Compound	Space group	Method	Bulk modulus B [GPa]
orthorhombic Y6InAl2	Immm, #71	DFT-r2SCAN	54
cubic Y4CoIn	F-43m, #216	DFT-r2SCAN	54
monoclinic Ba2Ni3F10	C2/m, #12	r2SCAN+U	81
orthorhombic TaRhPt2	Amm2, #38	DFT-r2SCAN	288
Rb3Mo2Cl9	P63/mmc	r2SCAN+U+rVV10	18
orthorhombic La4PdGa3	Pmm2, #25	DFT-r2SCAN	54
tetragonal NbAgAu4	P4/mmm, #123	DFT-r2SCAN	150
K2HfF6	C2/c	DFT-r2SCAN	48